DFT results

NiW3(PO4)6 [#1] by r²SCAN+U → elastic constant C24 -4.4 GPa, elastic constant C25 -12.2 GPa, elastic constant C26 -4.3 GPa, elastic constant C34 4.9 GPa, elastic constant C35 -2.7 GPa, elastic constant C36 -0.7 GPa
LaSiBi [#63] by r²SCAN+rVV10 → elastic constant C11 94.5 GPa, elastic constant C12 20.9 GPa, elastic constant C13 34.7 GPa, elastic constant C22 67.3 GPa, elastic constant C23 21.1 GPa, elastic constant C33 67.5 GPa
BaLaMn2Se5 [#123] by r²SCAN+rVV10 → elastic constant C11 94.5 GPa, elastic constant C12 74.0 GPa, elastic constant C13 25.5 GPa, elastic constant C33 66.8 GPa, elastic constant C44 10.4 GPa, elastic constant C66 33.4 GPa
Bi3In4S10 [#2] by DFT (r2SCAN) → elastic constant C45 0.0 GPa, elastic constant C46 0.1 GPa, elastic constant C56 2.2 GPa
C14H12O4 [#2] by r²SCAN+rVV10 → elastic constant C45 -2.5 GPa, elastic constant C46 0.1 GPa, elastic constant C56 0.3 GPa
Ba2CaF6 [Immm] by DFT (r2SCAN) → elastic constant C44 27.7 GPa, elastic constant C55 28.4 GPa, elastic constant C66 14.5 GPa
K2Pt(NO2)4Cl2 [#14] by DFT (r2SCAN) → elastic constant C44 5.5 GPa, elastic constant C55 10.6 GPa, elastic constant C66 1.4 GPa, elastic constant C15 1.2 GPa, elastic constant C25 1.3 GPa, elastic constant C35 -0.8 GPa
AsF5 [I4/m] by r²SCAN+rVV10 → elastic constant C16 -0.1 GPa
CaRuB4 [#65] by DFT (r2SCAN) → elastic constant C44 173 GPa, elastic constant C55 181 GPa, elastic constant C66 182 GPa
K3Yb(SO4)3 [#9] by DFT (r2SCAN) → elastic constant C11 44.9 GPa, elastic constant C12 20.0 GPa, elastic constant C13 24.6 GPa, elastic constant C22 62.3 GPa, elastic constant C23 29.6 GPa, elastic constant C33 63.6 GPa
K2CoP4O12 [Cc] by r²SCAN+U → elastic constant C11 106 GPa, elastic constant C12 25.6 GPa, elastic constant C13 27.6 GPa, elastic constant C22 63.8 GPa, elastic constant C23 16.3 GPa, elastic constant C33 65.5 GPa
BaCa(O2)2 [#2] by DFT (r2SCAN) → elastic constant C45 -4.1 GPa, elastic constant C46 -3.5 GPa, elastic constant C56 -3.3 GPa